Computed values

HSE06 ΔSCF on r²SCAN+rVV10 geometries run on amorphous InGaZnO4 surface with OH at an areal density of 6.9 nm⁻², Cl atom (in ClMoO2; bonded to Mo) of reacted MoO2Cl2 (split into ClMoO2 (on O) and Cl (on Ga)), surface coverage 0.86 nm⁻² (remark: not checked against measurements; one small patch, and a learned potential made the glass; the surface is metastable, as it has a lower form; other products may be lower) finished: Cl 2p3/2 CLS vs. Mo-bonded Cl in gas-phase MoO2Cl2 = -1.97 eV
HSE06 ΔSCF on r²SCAN geometries run on rutile O2Sn (space group P42/mnm), Rh_Sn defect, charge -1, atom: O with 2 Sn at 2.03 to 2.04 Å and 1 Rh at 2.05 Å, 2.1 Å from the defect (remark: such values missed their lab check) finished: binding-energy shift of the O 1s photoemission peak from its position in the defect-free material = -0.73 eV